We ran BLYP on a (101) film of Mg2Y3Sc (about 14 Å thick ({301} on the underlying tetragonal axes), with In for the outermost Mg) and found that its density of states within about 0.2 eV of the Fermi level is 1.404 states/eV per atom.
We ran r²SCAN+rVV10 on the (0 0 1) face of WCr in Imma (4.3 Å film) and found that its density of states within about 0.2 eV of the Fermi level is 1.129 states/eV per atom.
When the (100) surface of RuCo2Cu in I-4m2 (5.3 Å film) is calculated with DFT-PBEsol, the density of states within about 0.2 eV of the Fermi level is 1.502 states/eV per atom, the spin polarisation near the Fermi level is -32.69 % and the largest spin moment on one atom is 1.788 μB.
When a film, in (11-20) orientation, of PdSnSe2 (about 8 Å thick (on the ordered crystal's own axes), with Pb for the outermost Sn) is calculated with DFT-PBEsol, the density of states within about 0.2 eV of the Fermi level is 0.633 states/eV per atom.
We ran r²SCAN+rVV10 on the (0 0 1) face of CaNiGa2 in Cmcm (13.8 Å film) and found that its density of states within about 0.2 eV of the Fermi level is 0.514 states/eV per atom.
We ran DFT-PBEsol on the (11-20) face of vanadium aluminum carbide in R3m (4.3 Å film) and found that its density of states within about 0.2 eV of the Fermi level is 0.486 states/eV per atom.
When the (10-10) face of beta-dichromium nitride in P-31m (8.2 Å film) is calculated with DFT (LDA), the density of states within about 0.2 eV of the Fermi level is 0.846 states/eV per atom.
We ran DFT-HSE06 on the (11-20) face of LaIrAs2 in R-3m (6.1 Å film) and found that its density of states within about 0.2 eV of the Fermi level is 0.424 states/eV per atom.